First-principles data

compound	space group	system	functional	remark	result
ZrCp(NMe2)3 adsorbed on chlorinated rutile TiO2(110), with 2.6 terminal Cl and 2.6 bridging Cl per nm²	-	coverage 0.87 per nm², intact	RPBE-D3//r²SCAN+rVV10	not checked against measurements; the gap nearly closes, so it's sensitive to the cell and method; depends on the slab's thickness	adsorption energy (negative if bound) -1.30 eV
bare Ru(0001) versus methylated amorphous SiO2 (SiOCH model) with 2.8 Si-CH3 per nm² and 1.4 OH per nm²	-	initial uptake of RuO4 after the inhibitor C6H6 (100 Pa; a full layer wherever it stays), partial pressure of the precursor: 10 Pa	transition-state theory on rev-vdW-DF2//r²SCAN+rVV10 (no better than guessing on published processes)	this method missed its lab check on sticking probabilities; first steps on ideal surfaces, not a film's selectivity; one patch of a glass that a learned potential made; the slab may have a lower form; this approach missed its lab check on selectivity; uptake on Ru(0001) may be too high; uptake on SiOCH may be too low	log10 uptake rate on Ru(0001) minus log10 uptake rate on SiOCH at 150 °C 13.8
S in the symmetric tilt Σ3(112)/[1-10] GB of fcc Cu	-	areal solute density 1/0.63 nm⁻²	RPBE	only its sign in r2SCAN was checked against measurements	free-surface minus interface segregation energy per solute atom (Rice-Wang, negative = embrittling), with the solute at its as-cleaved surface site -1.46 eV
atomic Ru incorporated interstitially in silicon-rich a-SiN:H ([H] = 13 at.%)	-	q = 0, mean over supercells	PBEsol on r²SCAN geometries	not checked against measurements; the glass is a bond-switching model	migration barrier over 10 Å from the lowest-energy site 4.01 eV
the reaction Ti(N(CH3)2)2(NH2)Cl* → Ti(N(CH3)2)2(NH)Cl* + H* on N/Ti-terminated TiN(100)	-	-	rev-vdW-DF2	this method missed its lab check	activation energy (Ea) relative to the adsorbed reactant state 1.15 eV
Al4Ca	I4/mmm	Al excess of 0.2 at.%	RPBE + dilute-defect thermodynamics	the same calculation in r2SCAN missed its lab check on diffusion in compounds	effective activation energy of Al vacancy diffusion along the c axis at 300 °C (formation + migration) 0.94 eV; Ea = E_f + Em for diffusion along [001] mediated by Ca antisite-vacancy pairs at 300 °C, effective value 4.90 eV; apparent activation energy for diffusion parallel to c by the Al interstitial mechanism at 300 °C, formation and migration energies combined 2.20 eV
YAG (Y3Al5O12)	Ia-3d	Hf dopant on an Al site (Hf_Al), site 16a, first shell 6 × O at 1.92 Å on average, μi = μi(elemental)	rev-vdW-DF2 with HSE06 band edges	not checked against measurements	midgap formation energy -1.12 eV; stable charge state q at midgap EF 1 e
isolated system of one neutral iodine atom and one neutral bismuth atom	-	lowest-energy electronic solution found, head-on encounter, energy as ECM	scalar-relativistic CCSD(T)	not checked against measurements; lacks spin-orbit coupling, which matters here	minimum interatomic separation R_min in a collision at 1 eV 2.217 Å; minimum interatomic separation R_min in a collision at 3 eV 2.111 Å; minimum interatomic separation R_min in a collision at 10 eV 1.907 Å; minimum interatomic separation R_min in a collision at 30 eV 1.649 Å; minimum interatomic separation R_min in a collision at 100 eV 1.334 Å
periodic stack of TiO2 and ZrO2 (100) layers sharing one rutile lattice	-	2 and 1 cation planes in turn, stress-free, space group Pnn2, the ideal rutile cell's axes	GGA-PBEsol	not checked against measurements; the rutile cell can't hold a distortion that may lower it	lattice parameter a 4.674 Å; b 4.671 Å; cell length c 3.085 Å; Vf.u. 33.67 Å^3
Ga2O3 with an amorphous structure	-	Ga atom (bonded to 5 O; 3.89 Å from the defect) at interstitial H (charge -1; as a hydroxyl; nearest metals Ga at 2.4 Å, Ga at 2.4 Å, Ga at 2.8 Å, Ga at 3.0 Å and Ga at 3.3 Å)	r²SCAN	such values missed their lab check; a learned potential made the glass; metals trap two of the electrons, and in HSE06 such forms are almost never as stable as charge +1; includes a lasting rearrangement of the glass	NQCC C_Q for Ga-71 -7.0 MHz; electric-field-gradient (EFG) asymmetry η 0.76
bare NiAl(110)	-	intact adsorbed aniline, coverage 1.08 per nm²	r²SCAN on r²SCAN+rVV10 geometries	-	surface work function in the presence of the adsorbate 3.72 eV
Pca2_1 ZrO2:La with 6.25% La on the cation sublattice and 1.56% compensating plus 1.56% uncompensated V_O on the O sublattice	-	fully relaxed, one Zr30La2O62 SQS, uniform switching through the tetragonal P4_2/nmc structure	r²SCAN+rVV10	an electronic state is unsure	cell volume per cation at the saddle point 34.61 Å^3; calculated bandgap (at the transition state) 0.73 eV